| Formula | Symmetry | Functional | Result |
|---|---|---|---|
| NaNi2S2 | Amm2 | r²SCAN+rVV10 | calculated band-gap energy 0.00 eV |
| TlBiCdTe$_3$ | P6$_3$mc, #186 | r²SCAN+rVV10 | shear modulus G 12 GPa; modulus of elasticity 33 GPa |